Calculated properties

According to PET-OMat-S+D3(BJ) (machine-learned potential), Ga5NPAs3 in Cm has a ΔH_f of -0.3 eV/atom.